{"compound": "isolated slab with 6 metal-atom layers built from bulk P42/nmc Hf₀.₅Zr₀.₅O₂ in the (110) orientation", "system": "hkl relative to a 3.6 Å × 3.6 Å × 5.2 Å cell, alternating Hf and Zr cation planes, each surface covered with 1 H₂O per 26 Å² cell", "method": "r2SCAN on r2SCAN+rVV10 geometries", "remark": "not checked against measurements; it may have no barrier to the lower form; only metastable", "energy measured from the monoclinic (P21/c) bulk and a reservoir of free H₂O at 0 K [meV per cation]": 319.8}
{"compound": "isolated slab with 6 metal-atom layers built from bulk P42/nmc ZrO₂ in the (110) orientation", "system": "Miller indices referred to a 3.6 × 3.6 × 5.2 Å cell, 4 H₂O adsorbed per 26 Å² surface cell on each side", "method": "r2SCAN+rVV10", "remark": "not checked against measurements", "energy measured from the monoclinic (P21/c) bulk and a reservoir of free H₂O at 0 K [meV per cation]": -254.2, "E_rel of the parent crystal (reference: bulk monoclinic P21/c) [meV per cation]": 60.9}
{"compound": "free-standing (011) slab of antipolar orthorhombic (Pbca) HfO₂ with 8 cation layers", "system": "Miller indices referred to a 10.0 × 5.2 × 5.0 Å cell, 3 H₂O adsorbed per 72 Å² surface cell on each side", "method": "r2SCAN+rVV10", "remark": "not checked against measurements", "energy measured from the monoclinic (P21/c) bulk and a reservoir of free H₂O at 0 K [meV per cation]": 225.5, "E_rel of the parent crystal (reference: bulk monoclinic P21/c) [meV per cation]": 24.0}